IrCu2NiAl4 (space group Pmm2); LDA; D(E) averaged from about 0.2 eV below to about 0.2 eV above E_F: 0.325 states/eV per atom